{"formula": "radium zinc oxide RaZnO2", "sg": "No. 152", "xc": "HSE06", "calculated band-gap energy [eV]": 3.39}
{"formula": "cesium lithium plutonium chloride Cs2LiPuCl6", "sg": "No. 225", "xc": "r²SCAN+rVV10", "energy above the ground-state hull [meV/atom]": 0.0, "atomization energy per atom [eV per atom]": 3.89, "D_calc [g cm⁻³]": 4.17, "formation enthalpy with spin-orbit coupling [eV per atom]": -2.409}
{"formula": "Zn3Fe2Se6O18", "sg": "No. 14", "xc": "r²SCAN+U", "net magnetic moment μ [μB/atom]": 0.00}
{"formula": "plutonium hafnium fluoride PuHfF7", "sg": "No. 4", "xc": "r²SCAN+U", "average Bader charge of Pu [e]": 2.42, "average Bader charge of Hf [e]": 2.93, "average Bader charge of F [e]": -0.76}